Calculated properties

Q: What does r²SCAN give for Zn2Pd4MgGe in P4/mmm, No. 123?
A: The magnitude of the Pd quadrupole coupling constant is 10.4 MHz, the position of the highest-frequency peak in the palladium NQR spectrum is 3.03 MHz, the EFG Vzz (Ge) is 1.10 ×10²¹ V/m², the ηQ(Ge) is 0.00, the magnitude of the Ge quadrupole coupling constant is 5.20 MHz and the position of the highest-frequency peak in the germanium NQR spectrum is 0.867 MHz.

Task: estimate the r²SCAN result for CaZr2N3 in Immm.
Answer: magnitude of the Zr quadrupole coupling constant 31.5 MHz and position of the highest-frequency peak in the zirconium NQR spectrum 9.32 MHz

Task: estimate the r²SCAN result for layered perovskite SRO214 in I4/mmm, No. 139.
Answer: magnitude of the Ru quadrupole coupling constant 32.3 MHz and position of the highest-frequency peak in the ruthenium NQR spectrum 9.68 MHz

Q: What does r²SCAN give for Pt3Mn2Sr in P6/mmm, No. 191?
A: The magnitude of the Mn quadrupole coupling constant is 57.7 MHz and the position of the highest-frequency peak in the manganese NQR spectrum is 17.3 MHz.

Task: estimate the r²SCAN result for Be2LiKF6 in C2/c, No. 15.
Answer: magnitude of the Li quadrupole coupling constant 0.074 MHz, position of the highest-frequency peak in the lithium NQR spectrum 0.039 MHz, EFG Vzz (Be) -0.43 ×10²¹ V/m², ηQ(Be) 0.44, magnitude of the Be quadrupole coupling constant 0.545 MHz and position of the highest-frequency peak in the beryllium NQR spectrum 0.281 MHz

Q: What does r²SCAN give for Sc2TiCo2 in Immm?
A: The magnitude of the Ti quadrupole coupling constant is 27.9 MHz, the position of the highest-frequency peak in the titanium NQR spectrum is 5.84 MHz, the EFG Vzz (Co) is -2.04 ×10²¹ V/m², the ηQ(Co) is 0.74, the magnitude of the Co quadrupole coupling constant is 20.8 MHz and the position of the highest-frequency peak in the cobalt NQR spectrum is 4.19 MHz.

Task: estimate the r²SCAN+rVV10 result for K4HBrCl2 in P2/m, No. 10.
Answer: magnitude of the Br quadrupole coupling constant 11.1 MHz and position of the highest-frequency peak in the bromine NQR spectrum 5.56 MHz

Q: What does r²SCAN give for Ti3Hf in P63/mmc, No. 194?
A: The magnitude of the Ti quadrupole coupling constant is 11.5 MHz and the position of the highest-frequency peak in the titanium NQR spectrum is 2.45 MHz.

Q: What does r²SCAN+rVV10 give for InRbI2 in R-3m, No. 166?
A: The magnitude of the In quadrupole coupling constant is 8.37 MHz, the position of the highest-frequency peak in the indium NQR spectrum is 1.40 MHz, the EFG Vzz (I) is 0.34 ×10²¹ V/m², the ηQ(I) is 0.00, the magnitude of the I quadrupole coupling constant is 5.66 MHz and the position of the highest-frequency peak in the iodine NQR spectrum is 1.70 MHz.

Q: What does r²SCAN+rVV10 give for C6H6NO8PrS in P-1, No. 2?
A: The magnitude of the S quadrupole coupling constant is 3.44 MHz and the position of the highest-frequency peak in the sulfur NQR spectrum is 1.92 MHz.

Task: estimate the r²SCAN+rVV10 result for SrBa2Na4As4 in Immm, No. 71.
Answer: magnitude of the Ba quadrupole coupling constant 18.8 MHz, position of the highest-frequency peak in the barium NQR spectrum 10.7 MHz, EFG Vzz (Sr) -8.22 ×10²¹ V/m², ηQ(Sr) 0.60, magnitude of the Sr quadrupole coupling constant 60.6 MHz and position of the highest-frequency peak in the strontium NQR spectrum 9.81 MHz

Task: estimate the r²SCAN+U+rVV10 result for C2H18CoN2O12S2 in P-1, No. 2.
Answer: magnitude of the S quadrupole coupling constant 1.84 MHz and position of the highest-frequency peak in the sulfur NQR spectrum 0.975 MHz

Q: What does r²SCAN give for Sc3Ru2PdSn3 in P-62m?
A: The magnitude of the Ru quadrupole coupling constant is 119 MHz, the position of the highest-frequency peak in the ruthenium NQR spectrum is 35.7 MHz, the EFG Vzz (Pd) is 7.29 ×10²¹ V/m², the ηQ(Pd) is 0.00, the magnitude of the Pd quadrupole coupling constant is 116 MHz and the position of the highest-frequency peak in the palladium NQR spectrum is 34.9 MHz.

Task: estimate the r²SCAN result for KH2PO3S in Cm, No. 8.
Answer: magnitude of the S quadrupole coupling constant 30.1 MHz and position of the highest-frequency peak in the sulfur NQR spectrum 15.1 MHz

Task: estimate the r²SCAN+rVV10 result for C3H16As2N2O8 in C2/c, No. 15.
Answer: magnitude of the N quadrupole coupling constant 1.29 MHz and position of the highest-frequency peak in the nitrogen NQR spectrum 1.10 MHz

Task: estimate the r²SCAN result for Ga2Mg in P63/mmc, No. 194.
Answer: magnitude of the Ga quadrupole coupling constant 11.4 MHz and position of the highest-frequency peak in the gallium NQR spectrum 5.70 MHz

Q: What does r²SCAN give for PdNi2Sc5 in I4/mcm, No. 140?
A: The magnitude of the Pd quadrupole coupling constant is 20.4 MHz and the position of the highest-frequency peak in the palladium NQR spectrum is 6.12 MHz.

Q: What does r²SCAN give for ScLa2Si2 in P4/mbm, No. 127?
A: The magnitude of the Sc quadrupole coupling constant is 18.1 MHz, the position of the highest-frequency peak in the scandium NQR spectrum is 3.89 MHz, the EFG Vzz (Si) is 2.58 ×10²¹ V/m² and the ηQ(Si) is 0.54.

Q: What does r²SCAN give for TiNbGe2Sb2 in P4mm?
A: The magnitude of the Nb quadrupole coupling constant is 41.0 MHz, the position of the highest-frequency peak in the niobium NQR spectrum is 6.83 MHz, the EFG Vzz (Ge) is -13.5 ×10²¹ V/m², the ηQ(Ge) is 0.08, the magnitude of the Ge quadrupole coupling constant is 64.0 MHz and the position of the highest-frequency peak in the germanium NQR spectrum is 10.7 MHz.

Task: estimate the r²SCAN result for NiRuZnAl in Pmmm.
Answer: magnitude of the Ru quadrupole coupling constant 29.6 MHz, position of the highest-frequency peak in the ruthenium NQR spectrum 8.40 MHz, EFG Vzz (Zn) 3.65 ×10²¹ V/m², ηQ(Zn) 0.54, magnitude of the Zn quadrupole coupling constant 10.8 MHz and position of the highest-frequency peak in the zinc NQR spectrum 3.07 MHz

Task: estimate the r²SCAN result for Cu4Zn in I4/m.
Answer: magnitude of the Zn quadrupole coupling constant 0.286 MHz and position of the highest-frequency peak in the zinc NQR spectrum 0.086 MHz

Q: What does r²SCAN give for Sn4PdRh3Sr2 in P-4m2, No. 115?
A: The magnitude of the Pd quadrupole coupling constant is 119 MHz and the position of the highest-frequency peak in the palladium NQR spectrum is 35.6 MHz.

Q: What does r²SCAN+U give for RbCuAlP2O8 in P21/c, No. 14?
A: The magnitude of the Cu quadrupole coupling constant is 94.7 MHz, the position of the highest-frequency peak in the copper NQR spectrum is 47.4 MHz, the EFG Vzz (Al) is 0.42 ×10²¹ V/m², the ηQ(Al) is 0.60, the magnitude of the Al quadrupole coupling constant is 1.50 MHz and the position of the highest-frequency peak in the aluminum NQR spectrum is 0.424 MHz.

Q: What does r²SCAN give for AlGa3Sr in I4mm, No. 107?
A: The magnitude of the Al quadrupole coupling constant is 2.94 MHz and the position of the highest-frequency peak in the aluminum NQR spectrum is 0.883 MHz.